First-principles data

compound  symmetry  case  theory  remark  result
Fr2Ga2P2O  C2/m  -  PET-MAD-S 1.6 (machine-learned potential)  -  B0 30 GPa
CsClF2  C2/m  -  r²SCAN  -  polycrystalline shear modulus in the Voigt-Reuss-Hill approximation 2.89 GPa; modulus of elasticity (Hill average) 7.92 GPa; Hill-averaged Poisson ratio 0.371; vL (polycrystal) 2.164 km s⁻¹; vt (polycrystal) 0.980 km s⁻¹
BaLaZn2Si2  P-3m1  biaxial ε∥ = +1%, (0001) plane  r²SCAN  without LO-TO splitting  highest-frequency Γ mode without LO–TO splitting 287 cm⁻¹
wurtzite CdS  P6_3mc  -  GGA-PBEsol  -  lowest optical phonon frequency at Γ (imaginary shown as negative) 43.96 cm⁻¹